Calculated properties

Task: estimate the DD-RSH-CAM result for a Cr_i center in antimonselite (antimony triselenide) (remark: this charge state isn't settled).
Answer: d_min(Cr–Se), q = +3 2.52 Å, d_min(Cr–Se), q = +2 2.52 Å, d_min(Cr–Se), q = 0 2.50 Å, d_min(Cr–Se), q = -2 2.54 Å and d_min(Cr–Se), q = -4 2.49 Å